Calculated properties

ωB97X-D3(BJ) predicts that gaseous ZrCp(NH2)3⁺ (doublet, cation of: triamido(cyclopentadienyl)zirconium) has a smallest N-Zr-N angle of 104 degrees and a largest N-Zr-N angle of 114 degrees.